{"formula": "MgMoSe4", "sg": "P2/c", "xc": "PBEsol", "E_f [eV per atom]": -0.44}
{"formula": "Ta3Nb3W2C4", "sg": "P3m1", "case": "neutral vacant tantalum site (site 2 of 3), 48-atom cell", "xc": "r2SCAN", "average DOS within approximately ±0.4 eV of the Fermi level [states/eV per atom]": 0.407}